H/Si(110) surface, H-covered everywhere but the reaction site, reaction Si2H6(g) → SiH3* + SiH3* (dissociative adsorption; SiH3 goes to the Ge atom and SiH3 to the Si atom) at two bonded surface atoms (bare Si and bare Ge), A = 1.25 nm² per surface cell | r2SCAN+rVV10 (remark: this method missed its lab check on barriers) | activation barrier (from the adsorbed state) 0.51 eV | transition-state energy (relative to the separated reactants) 0.04 eV | reverse barrier 2.31 eV | overall barrier (largest rise from any state to a later one) 0.51 eV